Calculated properties

Calculations on the Sc-Nb-Pt-Sn compound ScNbPt₂Sn₂ [Pmn2₁] with r2SCAN yield an electron Frohlich coupling of 0.240, an electron polaron binding of 6.2 meV, an electron polaron mass of 0.73 m_e, a hole Frohlich coupling of 0.279, a hole polaron binding of 7.2 meV and a hole polaron mass of 0.86 m_e.

Calculations on holes in kermesite (Sb2OS2) [P-1] with r2SCAN + spin-orbit coupling yield a Seebeck coefficient at 900 K (doping 1e+18 per cm³) of 680 μV/K, a Seebeck coefficient at 900 K (doping 1e+19 per cm³) of 486 μV/K, a Seebeck coefficient at 900 K (doping 1e+20 per cm³) of 289 μV/K and a Seebeck coefficient at 900 K (doping 1e+21 per cm³) of 110 μV/K.

With r2SCAN+rVV10, we obtain for Cu(O₂)F [C222₁] (temperature: 300 K) a frequency below which heat is carried (50%) of 80 cm-1 and a frequency below which heat is carried (90%) of 182 cm-1.

With r2SCAN+U, we obtain for the manganese chromium oxide Mn₅CrO₈ [C2/m] (temperature: 300 K) a frequency below which heat is carried (50%) of 75 cm-1 and a frequency below which heat is carried (90%) of 198 cm-1.

With r2SCAN, we obtain for Ba2WMoO8 [I-4] a vibrational free energy (50 K) of 63 meV/atom, a vibrational free energy (100 K) of 60 meV/atom, a vibrational free energy (200 K) of 45 meV/atom, a vibrational free energy (298 K) of 23 meV/atom, a vibrational free energy (600 K) of -83 meV/atom and a vibrational free energy (1000 K) of -278 meV/atom.

Calculations on Mg3Al2Si3O12 [Ia-3d] (at 600 K) with r2SCAN yield a cubic forces at classical thermal displacements percent of harmonic of 17, a four phonon percent of heat carrying phonons scattering of 16 and a tunnelling percent of conductivity of 74.

With r2SCAN, we obtain for Sr 3d in cubic SRO (reference: strontium, in space group 225) a binding energy from the Fermi level of 133.14 eV, a binding energy shift of -1.06 eV, an initial state part of the shift of -2.21 eV and a screening part of the shift of 1.15 eV.

Calculations on HgPdP₂O₇ [C2/c] with r2SCAN + spin-orbit coupling (remark: The undoped crystal's own electrons and holes change the coefficient by 10 μV/K or more up to 10¹⁸ per cm³ at 900 K, and the second set's often at heavier doping and lower temperature too. Those values hang on the gap, and on giving electrons and holes the same relaxation time. r2SCAN usually makes a gap too narrow. HSE06 gives these bands a gap of 3.38 eV; The holes are so heavy that they may hop rather than move in bands, which the calculation assumes) yield a undoped conductivity over relaxation time (best conducting, 900 K) of 0.00083 ×10¹⁸ per Ω m s, a undoped conductivity over relaxation time (second, 900 K) of 0.00017 ×10¹⁸ per Ω m s and a undoped conductivity over relaxation time (third, 900 K) of 0.00014 ×10¹⁸ per Ω m s.